Computed values

Compound	Space group	System	Method	Remark	Top optical phonon [cm⁻¹]
Ru4W	I4/m	-	GGA-PBEsol	without LO-TO splitting	212
C2N2Se	Cmce	at 2 GPa	MACE-MPA-0+D3(BJ) (machine-learned potential)	doubtful: it relaxed to a cell whose proportions differ from the given one's by over 8%; without LO-TO splitting	2237
Ni3Co	P4/nmm	-	r²SCAN	without LO-TO splitting	296
SnPb6S3Se4	Cm	-	MACE-MPA-0 (machine-learned potential)	without LO-TO splitting	218
In2NaAgS4	I-42m	-	GGA-PBEsol	without LO-TO splitting	312
In3AuAg	P2/m	-	MACE-MPA-0 (machine-learned potential)	without LO-TO splitting	133
Sn2PdCo	P-3m1	-	PET-OMat-S (machine-learned potential)	without LO-TO splitting	218
NiErAs	F-43m	-	r²SCAN	without LO-TO splitting	187
IrSbTe	Pmn21	-	GGA-PBEsol	without LO-TO splitting	225
Li2SiSeO6	R3	-	GGA-PBEsol	without LO-TO splitting	749
wurtzite zinc polonide	-	-	LDA	without LO-TO splitting	174
Co11Si5	Pm-3m	-	MACE-MPA-0 (machine-learned potential)	without LO-TO splitting	363
hexalithium uranate	R-3m	+3% isotropic strain within the (0001) plane	r²SCAN	without LO-TO splitting	700
Ba3Bi2O7	I4/mmm	-	MACE-MPA-0 (machine-learned potential)	without LO-TO splitting	501
SnCr7	I4/mmm	-	SevenNet-0 (machine-learned potential)	doubtful: it relaxed to a cell whose proportions differ from the given one's by over 8%; without LO-TO splitting	243
Pb3Mg2S5	C2/m	-	SevenNet-l3i5 (machine-learned potential)	without LO-TO splitting	271
Nb2La2SrO9	I4/mmm	-	MACE-MPA-0 (machine-learned potential)	without LO-TO splitting	782
BeHg4S5	P3m1	-	PET-OMAD-S (machine-learned potential)	without LO-TO splitting	594
InHg2AuS4	Pmn2_1	-	GGA-PBEsol	without LO-TO splitting	348
RuTe5	Cmmm	-	MACE-MPA-0 (machine-learned potential)	doubtful: it relaxed to a cell whose proportions differ from the given one's by over 8%; without LO-TO splitting	165
CaLaPO	R-3m	-	MACE-MPA-0 (machine-learned potential)	without LO-TO splitting	455
Tl2SCl4Br2	I4/mmm	-	PET-OMat-S (machine-learned potential)	without LO-TO splitting	319
Ti3TaC2Si2	Pmm2	-	MACE-MPA-0 (machine-learned potential)	without LO-TO splitting	542
PtTaGe	Pnma	-	PET-OMat-S (machine-learned potential)	without LO-TO splitting	274
WMoRuCo3	R3m	-	PET-OMat-S (machine-learned potential)	without LO-TO splitting	383
Mo2WCrC2N2	P-3m1	-	MACE-MPA-0 (machine-learned potential)	without LO-TO splitting	644
Cu4IrTi	F-43m	-	GGA-PBEsol	without LO-TO splitting	406
MnFe3	R-3m	-	PET-OMat-S (machine-learned potential)	without LO-TO splitting	323
Cd3BeMg2S6	P3m1	-	PET-OMat-S (machine-learned potential)	without LO-TO splitting	593
KH2PO3Te	Cm	-	MACE-MPA-0 (machine-learned potential)	without LO-TO splitting	2715
HgAuTa4C2	P-6m2	-	PET-OMAD-S (machine-learned potential)	without LO-TO splitting	699
Bi2Sr3O8	R-3m	-	MACE-MPA-0 (machine-learned potential)	without LO-TO splitting	686